Computed values

[MACE-MPA-0 (machine-learned potential)] BiInZnNi (P3m1, trigonal): enthalpy of formation = -0.1 eV per atom
[DFT-PBE] A15 PtNb3 (Pm-3n, cubic) (remark: doubtful): D(E) averaged from about 0.4 eV below to about 0.4 eV above E_F = 1.038 states/eV per atom